When polar orthorhombic (Pca21) Hf0.5Zr0.5O2 ((011) film at 0% biaxial strain, one quasi-random Hf16Zr16O64 cell, single domain, axis 1 the long one and 3 along the polarization as counted from fluorite) is calculated with r²SCAN (remark: not checked against measurements), the piezoelectric strain coefficient d33,f of a clamped thin film, normal to the film plane is -1.78 pm/V. We ran harmonic transition-state theory on RPBE//rev-vdW-DF2 on the decomposition of SiH2N(CH3)2* to N(CH3)2* + SiH2* on the Si-terminated (10-11) facet of hexagonal-phase MoSi2 (remark: the surface itself rearranges; further bonds break past the saddle) and found that its log10(k_f/s⁻¹) at 200 °C is 9.3, its log10(k_f/s⁻¹) at 300 °C is 9.9 and its log10(k_f/s⁻¹) at 400 °C is 10.4. We ran scalar-relativistic r2SCAN on the Xe–La pair (neutral atoms, isolated) (lowest state found, a positive value means La is the positive end of the dipole) and found that its electric dipole moment at an internuclear distance of 1.4 Å is 0.82 D, its electric dipole moment at an internuclear distance of 1.5 Å is -0.27 D, its electric dipole moment at an internuclear distance of 1.6 Å is -0.03 D, its electric dipole moment at an internuclear distance of 1.8 Å is 0.77 D, its electric dipole moment at an internuclear distance of 2 Å is 0.83 D and its electric dipole moment at an internuclear distance of 2.2 Å is 0.33 D. When Ruddlesden-Popper Sr2TiO4 with 1 Ba for Sr in 4 formula units (stress-free, space group P4mm, the ideal Ruddlesden-Popper cell's axes a ≤ b, single domain at 0 K and fixed strain) is calculated with GGA-PBEsol (remark: the same calculation in r2SCAN+rVV10 missed its lab check; the cell is polar, so this may be a frozen ferroelectric's response), the ΔD/(ε_0 ΔE) along b between E = ±1 MV/cm is 96.2, the P(1 MV/cm) − P(0) along b is 8.43 μC/cm² and the energy stored per unit volume in a 1 MV/cm field parallel to b is 3.88 J/cm³. We ran ωB97M-V/SMD//B3LYP-D4 with 12 explicit outer waters on the aqueous-phase deprotonation reaction [Al(C6H5O2)(H2O)4]²⁺ → [Al(C6H4O2)(H2O)4]⁺ + H⁺ (ligand, in any protonation state: catecholate) (remark: this method missed its lab check; the method's mean absolute error on like measurements is 1.6 log units) and found that its dissociation constant (pKa, 25 °C) is 0.5 and its standard reaction Gibbs energy at 25 °C is 2.9 kJ mol⁻¹. We ran r2SCAN+rVV10 on K single atom on freestanding 1H-MoS2 (monolayer) with a 21.8° tilt grain boundary of 5-7 dislocation cores and S-S bonds (relaxed adsorption geometry) (remark: this method missed its lab check) and found that its out-of-plane distance from the centre plane of the sheet is 3.86 Å. When a B-for-Ga substitution in gallium nitride (charge +1, spin 1/2, about C3v symmetry, nucleus: Ga with 4 N at 1.93 to 2.05 Å, 5.2 Å from the atom with the most spin, mean of 3 alike) is calculated with HSE (remark: the isotropic part lacks core polarization), the gallium-69 contact hyperfine constant is -7.28 MHz and the anisotropic part (A∥ − a_iso)/2 of the ⁶⁹Ga hyperfine interaction is 1.05 MHz. When gaseous MoCp2(OMe)2⁻ (quartet, rearranged, anion of: bis(cyclopentadienyl)dimethoxomolybdenum) is calculated with ωB97X-D3(BJ) (remark: a ground state's spin is unsure), the Hirshfeld charge on Mo is 0.62 e and the spin population (Hirshfeld) of the molybdenum atom is 2.29. We ran HSE06 on r2SCAN geometries on lithium niobate [#161] (structure type LiNbO3, tensile axis ∥ [2-1-10], other σ_ij = 0) (remark: on a coarse k-mesh that may miss the band edges) and found that its E_g at σ_max(r2SCAN) is 4.87 eV. When the hafnium silicate model compound Si(OH)3-OHf(OH)3 undergoing Si–O cleavage by H3PO4 in aqueous medium (associative attack at 1 molar etchant, with 3 more water molecules included explicitly) is calculated with PBE0-D3(BJ)/SMD//B3LYP-D4 (remark: this method missed its lab check; the change with temperature is unreliable; the metal has fewer neighbors than in many solids, so may react far more easily than its film; the metal may hold too few waters; forms with a further bridge, which can be much lower, were left out), the log10 of the Eyring rate constant per bond (s⁻¹) at 80 °C and 1 M etchant is 2.6 and the log10 of the Eyring rate constant per bond (s⁻¹) at 160 °C and 1 M etchant is 4.7. When butanethiol adsorbed on clean Mo(110) (1.12 nm² surface unit cell) is calculated with r2SCAN+rVV10, the shortest sulfur–molybdenum distance, from the molecule to the surface is 2.42 Å and the q_Bader of the adsorbed molecule is -0.24 e. We ran scalar-relativistic CCSD(T) on an isolated pair of neutral Mn and Se atoms (lowest electronic state found, spin-unrestricted) (remark: less sure, as one determinant describes the pair poorly; unlike r2SCAN's) and found that its N_α − N_β at R = 1.1 Å is 1. We ran LAK on r2SCAN geometries on a Zn atom (bonded to 4 O; 3.47 Å from the defect) at an O vacancy holding one H (charge +1; as H on metal; the missing O was bonded to 2 In and 2 Zn; nearest metals Zn at 1.8 Å, In at 2.1 Å, In at 2.5 Å, Zn at 2.6 Å and In at 3.1 Å) in amorphous InGaZnO_x (In/Ga/Zn molar ratio 3/1/2) (remark: such values missed their lab check; a learned potential made the glass) and found that its ⁶⁷Zn quadrupole coupling C_Q (eQV_zz/h) is 24.1 MHz. When the reaction O(surface) + 2 HCl(g) → 2 Cl(surface) + H2O(g) on initially bare rutile TiO2(110), after replacing 1.7 O per nm² by 2 Cl each (1.15 nm² cell) is calculated with r2SCAN+rVV10 (remark: not checked against measurements; a rebuilt layer, which a real surface needn't reach; sensitive to the slab's thickness), the mean energy of reaction for building up this coverage from zero is -1.27 eV and the mean energy change of the reaction on going from 0.9 nm⁻² to this coverage is -1.20 eV. We ran HSE06 on r2SCAN geometries on an O atom (bonded to 2 In, 1 Ga and 1 Zn at 1.91 to 2.25 Å) in amorphous InGaZnO_x (In/Ga/Zn molar ratio 1/3/2) (defect-free, melt-quenched sample 5) (remark: such values missed their lab check; a learned potential made the glass) and found that its electric quadrupole coupling constant C_Q of the O-17 nucleus is -2.86 MHz. We ran transition-state theory on CCSD(T)//PBE0-D3(BJ) on the gas-phase reaction InH2(NHMe) → InH3 + HN=CH2 (remark: not checked against measurements) and found that its base-10 logarithm of the high-pressure limiting rate constant (in s⁻¹) at 200 °C is -3.4, its base-10 logarithm of the high-pressure limiting rate constant (in s⁻¹) at 300 °C is -0.5 and its base-10 logarithm of the high-pressure limiting rate constant (in s⁻¹) at 400 °C is 1.5. When an isolated pair of neutral Mn and Tl atoms (lowest electronic state found, relative to the separate atoms) is calculated with scalar-relativistic MP2 (remark: not checked against measurements), the E_int at R = 0.3 Å is 11115.3 eV, the E_int at R = 0.35 Å is 7350.9 eV, the E_int at R = 0.8 Å is 459.1 eV and the E_int at R = 0.9 Å is 284.3 eV. We ran transition-state theory on optB88-vdW//r2SCAN+rVV10 on MoO2Cl2 adsorbed on a full inhibitor layer of butanethiol (bound by BuSH → C4H9S* + ½ H2; 5.7 per nm²), less one molecule per cell, on bare Ru(0001) (1.57 nm² cell) (remark: not checked against measurements; it binds more strongly between the inhibitors; the adsorbed precursor is ionized, so this holds only at about one per cell; with estimated vibrations) and found that its Arrhenius parameter E_a of molecular desorption at 400 °C is 0.91 eV, its log10 k_des (k_des in s⁻¹) for desorption of the intact molecule at 250 °C is 7.6, its log10 k_des (k_des in s⁻¹) for desorption of the intact molecule at 400 °C is 9.6 and its log10 k_des (k_des in s⁻¹) for desorption of the intact molecule at 550 °C is 10.8. We ran RPBE//r2SCAN+rVV10 on the reaction HF(g) → HF(surface, split or whole) on H-saturated Si(111) (one H bonded to each top Si atom) after 3.5 HF per nm² have been adsorbed (surface unit cell of 1.15 nm²) (remark: r2SCAN+rVV10 missed its lab check on metals; a rebuilt layer, which a real surface needn't reach) and found that its mean energy of reaction for building up this coverage from zero is -0.79 eV and its mean energy change of the reaction on going from 2.6 nm⁻² to this coverage is -0.87 eV. When the gas-phase reaction Al(N(CH3)2)2(CH3O) → Al(N(CH3)2)(CH3O) + N(CH3)2 is calculated with a collision-limit estimate on ωB97M-V//PBE0-D3(BJ) with Lindemann falloff (remark: not checked against measurements), the common logarithm of an upper bound to k in s⁻¹ at 300 °C, N2 bath gas at 100 Pa is -15.6. When the (010) 180° DW in polar Pca21-phase ZrO2 (with the tetragonal pattern reversed and the polar layers shifted by half a cell, strained across the polar axis by 0% along a and +1.5% along b) is calculated with HSE06 on r2SCAN+rVV10 geometries (remark: not checked against measurements), the calculated VBM–CBM gap (of a single domain, on the supercell's k-mesh) is 5.52 eV, the calculated VBM–CBM gap (with the walls, on the supercell's k-mesh) is 4.97 eV, the VBM shift relative to a single domain is 0.35 eV and the CBM relative to the single-domain CBM is -0.20 eV. We ran RPBE on a single Ag adatom on Co(0001) (remark: the same calculation in r2SCAN+rVV10 missed its lab check on barriers) and found that its adatom migration barrier for hopping in the most favourable direction is 0.035 eV. We ran r²SCAN on an O atom (bonded to 1 Ga and 2 Zn; 2.59 Å from the defect) at interstitial H (charge -1; as H on metal; nearest metals Zn at 1.7 Å, In at 1.8 Å, Zn at 2.6 Å, Zn at 3.1 Å and Ga at 3.2 Å) in amorphous InGaZnO_x (In/Ga/Zn molar ratio 5/1/3) (remark: not checked against measurements; a learned potential made the glass; usually not the lowest form at this charge; without the cell's charged background, about 0.2 eV higher per unit of positive charge; with the core hole its sign may differ) and found that its initial-state O 1s binding energy relative to the average for oxygen in the defect-free film is -0.30 eV and its defect-induced initial-state shift in the O 1s binding energy of the same atom is -0.10 eV. When aluminum- and gadolinium-doped Pca2_1 HfO2 with the two dopants on 3.12% and 3.12% of the cation sites respectively and 1.56% of the O sites vacant for charge compensation (σ = 0, Hf30AlGdO63 SQS (one configuration), monodomain, direction 1 = longest axis, direction 3 = +P defined from the fluorite structure) is calculated with HSE (remark: not checked against measurements), the 33 component of the piezoelectric stress tensor e is -1.38 C/m2, the 31 component of the piezoelectric stress tensor e is -2.04 C/m2, the 32 component of the piezoelectric stress tensor e is -1.36 C/m2, the 15 component of the piezoelectric stress tensor e is -0.32 C/m2 and the 24 component of the piezoelectric stress tensor e is 0.58 C/m2. We ran HSE on a Mn-for-La substitution in hexagonal lanthanum oxide (minimum-energy configuration at every charge state) (remark: the supercell may bias an open shell's anisotropy; not checked against measurements) and found that its change in formation energy per unit tensile biaxial strain in the (001) plane for charge state +2 with the Fermi level at the valence band maximum is 166 meV/% and its dE^f/dε under [100] uniaxial tension, charge state +2, E_F = E_V is 28 meV/%. We ran rev-vdW-DF2//r2SCAN+rVV10 on MoCl5 adsorbed on a full inhibitor layer of ethanol (bound by EtOH → C2H5O* + ½ H2; 4.2 per nm²), less one molecule per cell, on clean Pt(111) (1.67 nm² surface unit cell) (remark: not checked against measurements) and found that its adsorption energy of the intact molecule, negative when bound is -1.23 eV. We ran r2SCAN+rVV10 on a short-circuited W(110)/ZrO2(001)/W(110) capacitor with a polar Pca2_1 film (8 cation planes thick, bcc W strained to fit the film, abrupt single-domain model, polarization counted from cubic fluorite, at the interface that the polarization points away from) (remark: not checked against measurements) and found that its density of atomic contacts across the interface between film-side O and electrode-side W is 17.5 per nm², its minimum d(O–W) across the interface (film O, electrode W) is 2.04 Å, its ⟨d⟩ of O(film)–W(electrode) contacts is 2.15 Å, its density of atomic contacts across the interface between film-side Zr and electrode-side W is 28.8 per nm², its minimum d(Zr–W) across the interface (film Zr, electrode W) is 2.99 Å and its ⟨d⟩ of Zr(film)–W(electrode) contacts is 3.46 Å. We ran scalar-relativistic CCSD(T) on the P–Ar pair (neutral atoms, isolated) (head-on impact, CM-frame energies, lowest electronic state obtained) (remark: not checked against measurements) and found that its internuclear separation at closest approach for E = 1 eV is 2.478 Å, its internuclear separation at closest approach for E = 3 eV is 1.956 Å, its internuclear separation at closest approach for E = 10 eV is 1.521 Å, its internuclear separation at closest approach for E = 30 eV is 1.241 Å, its internuclear separation at closest approach for E = 100 eV is 0.955 Å and its internuclear separation at closest approach for E = 300 eV is 0.669 Å. When a free-standing 0.58 nm diameter [2-1-10] nanowire of MoP [P-6m2] (6 atoms per repeat, as Mo3P3) is calculated with PBEsol on rescaled r2SCAN geometries (remark: not checked against measurements), the energy per atom relative to the bulk crystal at 0 K is 1.547 eV/atom and the effective surface energy γ_eff at 0 K (excess energy per nominal area) is 2.54 J m-2. When the reaction WCl5 → WCl4* + Cl* at a full inhibitor layer of butanethiol (bound by BuSH → C4H9S* + ½ H2; 5.6 per nm²) on bare TiN(100) slab (1.78 nm² periodic slab, gas held at 10 Pa) is calculated with transition-state theory on rev-vdW-DF2//r2SCAN+rVV10 (remark: not checked against measurements; from a constrained structure, not a true saddle; other bonds change too; the inhibitors move aside, over an unknown barrier; the product can fall back, so it assumes a further step that takes 1 s; the reference layer relaxed to a lower form; the top may be a constrained point on the way into the layer; with estimated vibrations), the log10 of the net rate per site in s⁻¹ at 250 °C, ignoring competing reactions is -27.2, the log10 of the net rate per site in s⁻¹ at 400 °C, ignoring competing reactions is -24.4 and the log10 of the net rate per site in s⁻¹ at 550 °C, ignoring competing reactions is -22.7. We ran RPBE//r2SCAN+rVV10 on the reaction O-H* + Sn(tBu)(NMe2)3 → O-Sn(tBu)(NMe2)2* + HNMe2 (first ligand exchange) on hydroxylated wurtzite ZnO(0001) with 5.6 bridging OH/nm² (surface cell area 1.08 nm²) (remark: r2SCAN+rVV10 missed its lab check on barriers; the polar slab has an unscreened field) and found that its E_a from the adsorbed state is 0.00 eV, its energy of the transition state above the separated reactants is 0.87 eV, its reverse barrier from the adsorbed products is 0.79 eV and its overall activation energy, largest rise from any state to a later one, with desorption included is 0.87 eV. We ran r2SCAN+rVV10 on the etch step (*O)2SiF(OH) + HCl(g) → (*O)SiClF(OH) + *OH (HCl breaking the Si-O back bond) on a-SiO2 surface, OH coverage 4.1 nm⁻² (initial Si site coordination: 1 F at 1.59 Å + 3 O at 1.59/1.61/1.63 Å, A_cell = 1.45 nm²) (remark: this method missed its lab check on barriers; one patch of a glass that a learned potential made; one site of one small amorphous model; the reference surface relaxed to a lower form; the surface is metastable, as it has a lower form) and found that its E_a from the adsorbed state is 1.32 eV, its ΔE_TS (relative to the separated reactants) is 0.80 eV and its reverse activation energy is 0.49 eV.